Computed values

When half-Heusler HfIrSb (F-43m) is calculated with r2SCAN+D4, the net magnetization is 0.00 Bohr magnetons per atom.

We ran r2SCAN+rVV10 on cubic K2Sn2O3 and found that its net magnetization is 0.00 Bohr magnetons per atom.

We ran r²SCAN on CsCo3O6 (P-31m) and found that its net magnetization is 0.00 Bohr magnetons per atom.

When tetragonal CaO2 (calcium peroxide) (I4/mmm) is calculated with r²SCAN, the net magnetization is 0.00 Bohr magnetons per atom.

When Ge2OS (P-1) is calculated with vdW-DF3-opt2, the net magnetization is 0.00 Bohr magnetons per atom.

When Ni6InSb (Fm-3m) is calculated with r²SCAN (remark: the magnetic order is undecided), the net magnetization is 0.04 Bohr magnetons per atom.

When tetragonal GdY2Hg3 (P4/mmm) is calculated with r²SCAN (remark: the magnetic order is undecided), the net magnetization is 1.30 Bohr magnetons per atom.

When orthorhombic AcIr3B2 (Cmcm) is calculated with r²SCAN, the net magnetization is 0.00 Bohr magnetons per atom.